Relaxed structures from a DFT study of these cases, among others:
- the reaction Zr(NMe2)2* + F* + HNMe2(g) → Zr(NMe2)3* + HF(g) at the added Zr atom (originally bonded to 6 F) on β-ZrF4(100) with one added ZrF4 unit
- the reaction Zr(NMe2)3* + F* → ZrF(NMe2)3(g) at the added Zr atom (originally bonded to 6 F) on β-ZrF4(100) with one added ZrF4 unit
- the reaction Zr* + 4 F* → ZrF4(g) at the added Zr atom (originally bonded to 6 F) on β-ZrF4(100) with one added ZrF4 unit
- the reaction Zr* + 4 F* + 3 HNMe2(g) → ZrF(NMe2)3(g) + 3 HF(g) at the added Zr atom (originally bonded to 6 F) on β-ZrF4(100) with one added ZrF4 unit
- the etch reaction ZrF4(s) + 3 HNMe2(g) → ZrF(NMe2)3(g) + 3 HF(g) of bulk ZrF4 (C2/c)
- the reaction Zr(NMe2)2* + F* + Ga(NMe2)3(g) → Zr(NMe2)3* + GaF(NMe2)2(g) at the added Zr atom (originally bonded to 6 F) on β-ZrF4(100) with one added ZrF4 unit
- the reaction Zr* + 4 F* + 3 Ga(NMe2)3(g) → ZrF(NMe2)3(g) + 3 GaF(NMe2)2(g) at the added Zr atom (originally bonded to 6 F) on β-ZrF4(100) with one added ZrF4 unit
- the added Zr atom (originally bonded to 6 F) carrying 2 NMe2 (the surface has 2 F fewer) on β-ZrF4(100) with one added ZrF4 unit

They can include metastable forms and reference structures, such as a clean host or a free molecule. Learned potentials proposed many of the starting structures, and made any amorphous part.

A slab (C6F129H18N3Zr33), relaxed in r2SCAN+rVV10 with the first 54 atoms held:
189
Lattice="12.5928 0 0 3.1541 12.1914 0 0 0 35" pbc="T T F"
F 8.293 0.229 6.013
F 3.203 1.425 6
F 3.574 6.325 6.014
F 11.076 7.521 6
F 10.513 4.226 6.604
F 6.764 6.041 6.618
F 5.794 10.322 6.604
F 14.638 12.137 6.617
F 1.495 4.386 6.896
F 9.369 10.482 6.896
F 5.878 0.895 7.079
F 13.751 6.991 7.079
F 4.005 3.724 7.285
F 11.879 9.819 7.285
Zr 4.113 1.719 7.613
Zr 2.83 5.574 7.57
Zr 11.987 7.815 7.613
Zr 10.704 11.67 7.57
F 10.845 2.102 8.087
F 6.126 8.197 8.088
F 8.74 5.354 8.188
F 4.021 11.45 8.188
F 11.486 5.972 8.32
F 6.767 12.068 8.32
F 4.787 5.819 8.4
F 12.66 11.915 8.4
Zr 11.532 0.152 8.48
Zr 10.416 4.125 8.471
Zr 6.812 6.248 8.48
Zr 5.697 10.221 8.471
F 7.436 0.999 9.049
F 2.662 2.151 9
F 2.717 7.094 9.049
F 10.536 8.247 9.001
F 0.376 1.393 9.327
F 5.309 2.244 9.284
F 8.855 3.015 9.265
F 12.305 3.808 9.312
F 6.688 4.335 9.289
F 8.249 7.488 9.327
F 13.182 8.34 9.285
F 4.135 9.111 9.265
F 7.586 9.904 9.312
F 14.561 10.431 9.289
F 2.225 4.56 9.396
F 10.1 10.656 9.396
F 10.72 0.757 10.428
Zr 7.088 2.545 10.386
Zr 1.327 2.974 10.4
F 10.132 5.055 10.414
F 6.001 6.853 10.428
Zr 2.369 8.641 10.386
Zr 9.201 9.069 10.4
F 5.413 11.15 10.414
F 14.11 7.029 11.426
F 9.704 7.278 11.438
F 3.314 10.167 11.437
F 6.184 0.969 11.453
F 1.833 1.195 11.467
F 8.633 1.644 11.495
F 3.094 3.343 11.495
F 8.021 4.063 11.458
F 3.927 7.751 11.485
F 10.957 9.401 11.495
F 8.638 10.751 11.514
F 12.281 2.465 11.565
F 5.612 3.457 11.563
F 13.399 4.635 11.557
F 7.564 8.551 11.562
F 13.513 9.576 11.563
Zr 9.384 5.395 12.335
F 12.216 0.109 12.369
Zr 10.611 1.466 12.369
F 10.278 3.481 12.372
F 7.498 6.198 12.382
Zr 5.889 7.559 12.373
F 5.58 9.589 12.394
Zr 4.663 11.486 12.351
F 12.973 11.78 12.711
F 5.094 5.672 12.753
F 11.385 5.652 12.785
F 6.667 11.783 12.821
F 12.449 7.864 13.041
F 10.554 11.251 13.015
Zr 13.401 5.997 13.147
Zr 4.288 3.807 13.183
F 2.699 5.195 13.153
Zr 12.173 9.916 13.155
Zr 8.692 12.072 13.16
F 4.613 1.783 13.25
F 1.47 0.609 14.024
F 6.948 1.228 13.966
F 9.32 1.799 13.99
F 2.59 2.837 14.002
F 6.251 3.659 14.038
F 8.631 4.371 14.017
F 9.419 6.802 13.951
F 2.144 7.378 13.979
F 4.57 7.87 13.958
F 8.44 10.079 13.979
F 3.83 10.389 13.961
F 11.83 1.879 14.098
F 13.09 4.124 14.121
F 7.09 7.971 14.083
F 10.674 8.944 14.216
F 13.967 9.712 14.168
F 11.95 11.008 14.991
F 4.973 0.084 15.137
Zr 7.82 2.749 15.102
F 4.175 4.527 15.131
F 12.647 6.403 15.088
Zr 0.968 2.299 15.19
Zr 8.86 8.394 15.157
Zr 3.122 8.823 15.153
F 6.016 2.202 16.14
F 9.594 3.274 16.081
F 3.553 6.96 16.144
F 4.907 9.236 16.081
F 2.711 1.459 16.168
F 8.031 6.739 16.173
F 9.714 10.054 16.248
F 8.23 1.062 16.268
F 1.909 3.847 16.309
F 14.081 8.254 16.321
F 0.305 0.74 16.442
F 10.403 7.521 16.374
F 15.283 10.413 16.376
F 12.146 3.138 16.462
F 7.349 4.204 16.532
F 7.455 9.133 16.473
F 12.022 9.322 16.868
Zr 11.243 11.269 16.922
Zr 12.408 7.257 16.99
Zr 4.533 1.103 17.067
Zr 3.356 5.116 17.078
F 6.798 11.445 17.207
F 13.22 11.831 17.164
F 5.397 5.681 17.251
F 4.128 3.196 17.415
F 11.57 5.45 17.393
F 14.077 6.038 17.414
F 6.326 0.009 17.519
Zr 10.639 3.537 17.949
Zr 7.323 5.733 17.911
Zr 5.991 9.568 17.945
Zr 15.139 11.787 18.041
F 4.479 11.007 18.11
F 11.273 1.568 18.236
F 9.263 5.264 18.17
F 7.05 7.647 18.452
F 4.577 8.411 18.531
F 8.996 2.764 18.582
F 14.207 10.176 18.836
F 11.443 10.837 18.822
F 4.392 1.126 18.938
F 12.492 7.792 18.862
F 3.428 5.247 18.951
F 11.463 3.956 19.602
F 6.872 4.959 19.563
F 6.794 10.085 19.574
F 12.474 0.007 19.822
H 9.447 7.7 19.937
H 10.962 6.882 20.379
H 8.183 0.26 20.489
Zr 12.689 9.593 20.487
C 10.227 7.613 20.715
H 3.415 7.916 20.736
H 8.997 9.962 20.821
H 9.613 1.229 20.876
H 3.066 9.641 20.925
N 10.827 8.9 21
C 8.972 0.407 21.225
H 1.668 6.264 21.189
C 2.867 8.649 21.34
N 14.036 8.359 21.354
N 12.899 11.386 21.443
C 9.821 9.809 21.532
H 9.734 7.203 21.607
H 12.704 6.811 21.848
C 13.775 7.014 21.828
H 10.258 10.779 21.767
H 11.447 0.242 22.142
H 8.499 0.742 22.159
H 3.282 8.627 22.357
H 9.384 9.41 22.457
C 13.918 11.633 22.454
H 14.503 10.736 22.649
H 14.159 6.876 22.848
H 13.45 11.939 23.399
